According to ωB97X-D3(BJ), the reactant complex of the gas-phase oxidative addition Rh(EtCp)(CO) + PH3 → RhH(EtCp)(PH2)(CO) (singlet) has a d(P–H) for the bond broken by the reaction of 1.41 angstrom, a MBO(P–H) for the bond broken during the reaction of 0.93, a Rh–P separation for the bond created by the reaction of 2.21 angstrom, a Mayer bond order for the rhodium–phosphorus bond established in the course of the reaction of 0.92, a Rh–H separation for the bond created by the reaction of 3.16 angstrom and a Mayer bond order for the rhodium–hydrogen bond established in the course of the reaction of 0.00.